CsVI<sub>3</sub> (space group #194); HSE06 (remark: not the ground state); lattice constant a: 8.276 Å; lattice constant c: 7.005 Å; density: 4.513 g/cm³; mean distance to the nearest neighbour: 3.123 Å; shortest distance between two atoms: 2.869 Å; vs lab value: a = 8.1, c = 6.77 Å (CsNiCl3 type)
TaWMo2P4 (space group P3m1); r²SCAN; lattice constant a: 3.254 Å; lattice constant c: 12.88 Å; density: 9.575 g/cm³; mean distance to the nearest neighbour: 2.464 Å; shortest distance between two atoms: 2.452 Å